{"compound": "Pd3HgPbSe2", "space_group": "R-3m", "method": "DFT (r2SCAN)", "modulus of rigidity [GPa]": 23, "Young's modulus of elasticity [GPa]": 62}
{"compound": "Ba16MoGe16Si15", "space_group": "R3", "method": "DFT (r2SCAN)", "modulus of rigidity [GPa]": 30, "Young's modulus of elasticity [GPa]": 76}
{"compound": "chalcopyrite ZnSiSb2", "method": "DFT (r2SCAN)", "modulus of rigidity [GPa]": 35, "Young's modulus of elasticity [GPa]": 87}
{"compound": "NdPdSb", "space_group": "P63/mmc", "method": "DFT (r2SCAN)", "modulus of rigidity [GPa]": 35, "Young's modulus of elasticity [GPa]": 93}
{"compound": "Zn7Ru(O2)8", "space_group": "R-3", "method": "DFT (r2SCAN)", "modulus of rigidity [GPa]": 75, "Young's modulus of elasticity [GPa]": 196}
{"compound": "ScAuGe", "space_group": "P63mc", "method": "r2SCAN+rVV10", "modulus of rigidity [GPa]": 53, "Young's modulus of elasticity [GPa]": 138}
{"compound": "2H-BaMnO3", "space_group": "P63/mmc", "method": "DFT (r2SCAN)", "modulus of rigidity [GPa]": 29, "Young's modulus of elasticity [GPa]": 78}
{"compound": "Ba5Pd6", "space_group": "Cmmm", "method": "DFT (r2SCAN)", "modulus of rigidity [GPa]": 15, "Young's modulus of elasticity [GPa]": 41}